alpha-Ti3AlC2, iron substituting for aluminum, 1 in 8 | DFT-PBEsol | electronic DOS in a window of about ±0.4 eV centered on the Fermi energy: 0.405 states/eV per atom | spin polarisation near the Fermi level: -5.70 % | total magnetic moment per cell: 2.288 μ_B | maximum site-projected spin moment: 2.635 μ_B
NiAuTe4 (P2/m) | DFT-HSE06 | electronic DOS in a window of about ±0.4 eV centered on the Fermi energy: 0.422 states/eV per atom
Pt3Al (I4/mcm), Pd substituting for Al, 1 in 8 | DFT-PBEsol | electronic DOS in a window of about ±0.4 eV centered on the Fermi energy: 0.743 states/eV per atom
LaRh2Si2 (Fmmm) | LDA (VWN) | electronic DOS in a window of about ±0.4 eV centered on the Fermi energy: 0.535 states/eV per atom
V4CP2N (P-3m1) | optB88-vdW | electronic DOS in a window of about ±0.4 eV centered on the Fermi energy: 0.650 states/eV per atom
YAg (R-3m) | DFT-r2SCAN | electronic DOS in a window of about ±0.4 eV centered on the Fermi energy: 0.678 states/eV per atom
Nb5B2P (Fmmm), arsenic substituting for phosphorus, 1 in 4 | DFT-HSE06 | electronic DOS in a window of about ±0.4 eV centered on the Fermi energy: 0.208 states/eV per atom
TiAl2 (Cmmm), Ru substituting for Ti, 1 in 12 | DFT-r2SCAN | electronic DOS in a window of about ±0.4 eV centered on the Fermi energy: 0.468 states/eV per atom